Simulation summary

PBEsol+DMFT run on C₃Mo₄Si [#25], B_C center (site 2 of 3), B doping level: 16.7% finished: maximum dynamically screened moment of a d shell in the paramagnetic state = 0.097 Bohr magnetons, largest unscreened (instantaneous) d-shell local moment = 1.724 Bohr magnetons
PET-OMat-S+D3(BJ) (machine-learned potential) run on CoSbP [P21/c] finished: atomic volume = 15.9 Å³ per atom
r²SCAN+SOC run on MgLaSn [P4/nmm], (100) surface, 4.6 Å film finished: E_surf = 0.93 J/m^2
PBEsol+DMFT run on moissanite-6H (CSi), Pd_Si center (site 3 of 3), on 1 of 24 sublattice sites finished: maximum dynamically screened moment of a d shell in the paramagnetic state = 0.052 Bohr magnetons, largest unscreened (instantaneous) d-shell local moment = 0.901 Bohr magnetons